Formula & System & Method & Remark & Result \\
\hline
adsorbed NH$_{2}$NH on Mo(321) (cyclopentadienyl precoverage 2.4 nm⁻²) & 1.67 nm² cell & rev-vdW-DF2 & the layer has a lower arrangement that the search missed & net charge of the adsorbed species by Bader analysis -0.47 e; work-function difference between the surface with and without the adsorbate -0.29 eV; upper end of the adsorbate's harmonic vibrational spectrum 3387 cm^-1 \\
adsorbed SiH$_{4}$ on Si-terminated CoSi$_{2}$(111) carrying 5.4 pre-adsorbed Co per nm² & 1.12 nm² cell & rev-vdW-DF2 & this method missed its lab check on clean surfaces; an adsorbed state may be short-lived; it may split as it lands & surface binding energy of the adsorbate, E$_{b}$ (negative if bound) -1.71 eV \\
a-In-W-O (In:W = 14:1) containing an H_i defect & 156-atom sample no. 4 & DFT (r2SCAN) & a learned potential made the glass; not checked against measurements; the RPA puts such levels lower in energy; the trap may ionise in a larger cell & +1/-1 transition level depth below the conduction band edge, from the global-minimum site of each charge state -0.82 eV \\
amorphous Ga-Zn oxide (Ga:Zn = 2:1) & O atom (bonded to 2 Ga and 1 Zn; 3.30 Å from the defect) at an O vacancy (charge 0; the missing O was bonded to 2 Ga and 2 Zn; nearest metals Zn at 2.1 Å, Ga at 2.2 Å, Ga at 2.2 Å, Zn at 2.3 Å and Ga at 3.5 Å) & LAK on r2SCAN geometries & such values missed their lab check; a learned potential made the glass & electric quadrupole coupling constant C_Q of the O-17 nucleus 4.52 MHz \\